crystal & space group & case & theory & frequency below which heat is carried (50%) [cm-1] & frequency below which heat is carried (90%) [cm-1] \\
\hline
MnTiVSe4 & Cm & at 300 K & r2SCAN meta-GGA & 54 & 124 \\
BaAgBiS3 & P21/m & at 300 K & r2SCAN+rVV10 & 27 & 95 \\
RbMnP & P4/nmm & absolute temperature 300 K & r2SCAN+rVV10 & 50 & 120 \\
diopside (CaMgSi$_{2}$O$_{6}$) & - & absolute temperature 300 K & r2SCAN meta-GGA & 98 & 322 \\
RbAgThSe$_{3}$ & Cmcm & absolute temperature 300 K & r2SCAN+rVV10 & 33 & 76 \\
La$_{2}$YScSe$_{6}$ & P2$_{1}$/c & absolute temperature 600 K & r2SCAN+rVV10 & 41 & 163 \\
Li$_{3}$LaBi$_{2}$ & P$\bar{3}$m1 & absolute temperature 300 K & r2SCAN meta-GGA & 42 & 73 \\
RbSnIO6 & P6322 & at 600 K & r2SCAN meta-GGA & 58 & 212 \\